Computed values

With r2SCAN, harmonic, we obtain for Sc₂CoCuSn₂ [P3m1] a 1D u_rms(Sn) at 298 K (r2SCAN) of 0.0766 Å.